Simulation summary

Te vacancy in wurtzite CdTe in P63mc was studied in HSE06 hybrid DFT, where its E(+2/0) - E$_{VBM}$ equals 0.99 eV and its E$_{CBM}$ - E(+2/0) equals 0.62 eV.
Within r2SCAN meta-GGA, the (001) face of gadolinium tin oxide Gd$_8$Sn$_3$O$_8$ in C2/m (outermost layer half a plane of Sn, subsurface O) is found to have an outward displacement of the outermost Sn atoms relative to the slab centre of -0.60 angstrom.
Within r2SCAN meta-GGA, n = 3 Ruddlesden-Popper Ca$_4$Ti$_3$O$_{10}$ (010) (outermost layer 3 O, subsurface 2 Ca) is found to have a filled surface-state position with respect to the VB maximum of 0.21 eV and an isotropic surface stress f (tensile positive) of 0.5 N/m.
Al on Si's site next to In on Si's site in diamond cubic Si in Fd-3m was studied in HSE06 hybrid DFT, where its E(0/-1) - E$_{VBM}$ equals 0.63 eV, its E$_{CBM}$ - E(0/-1) equals 0.52 eV, its E(-1/-2) - E$_{VBM}$ equals 1.13 eV and its E$_{CBM}$ - E(-1/-2) equals 0.01 eV.
An O dopant on a S site (OS) in barium trisulfide in P-42$_1$m (4e (0.18, 0.68, 0.48)) was studied in r2SCAN+rVV10 with HSE06 band edges (remark: further charges may be stable), where its E(+1/0) - E$_{VBM}$ equals 0.56 eV and its E$_{CBM}$ - E(+1/0) equals 1.91 eV.
Within r2SCAN meta-GGA, the (201) surface of Sc3Se2S2 in C2/m (ending in Se over Sc) is found to have an E$_{vac}$ − E$_F$ of 4.06 eV.
the barium ruthenium rhodium germanide Ba$_2$RuRhGe$_2$ in P-4m2 was studied in r2SCAN+rVV10, where its energy cost of exfoliation per unit area (ΔE$_{exf}$) equals 32.1 meV/Å^2, its exfoliation energy equals 99 meV atom⁻¹, its monolayer DOS at E$_F$ equals 0.88 per eV per atom, its monolayer work function equals 2.37 eV and its net magnetisation M of the isolated layer equals 0.46 μB per formula unit.
Within r2SCAN meta-GGA, the (101) surface of Ag2AuSiS4 in I-42m (ending in half a plane of Au over S) is found to have an E$_{vac}$ − E$_F$ of 6.03 eV.